Computed values

Boltzmann equation in r2SCAN+rVV10 predicts that Ag2HgSiTe3S (space group Cm) has a mean fractional phonon linewidth ⟨Γ/ω⟩ at T = 300 K from vdW-corrected r²SCAN of 8.3 %. Boltzmann equation in r2SCAN+rVV10 gives intermetallic YbMg₂Bi₂ (space group P3̄m1, trigonal) a mean fractional phonon linewidth ⟨Γ/ω⟩ at T = 300 K from vdW-corrected r²SCAN of 1.0 %. Boltzmann equation in r2SCAN+rVV10 predicts that InSbTe₃ (space group P2₁/m, monoclinic) (temperature: 300) has a mean fractional phonon linewidth ⟨Γ/ω⟩ at T = 300 K from vdW-corrected r²SCAN of 3.7 % and a coherence fraction κ_C/(κ_P + κ_C) at 300 K from r2SCAN BTE calculations of 11.64 %. Boltzmann equation in r2SCAN+rVV10 gives In₂CuAsS₂ (space group I4̄m2, tetragonal) a mean fractional phonon linewidth ⟨Γ/ω⟩ at T = 300 K from vdW-corrected r²SCAN of 2.0 %. Boltzmann equation in r2SCAN+rVV10 predicts that 1T-vanadium dichloride (space group P3̄m1, trigonal) (temperature: 300) has a mean fractional phonon linewidth ⟨Γ/ω⟩ at T = 300 K from vdW-corrected r²SCAN of 0.8 % and a coherence fraction κ_C/(κ_P + κ_C) at 300 K from r2SCAN BTE calculations of 0.38 %.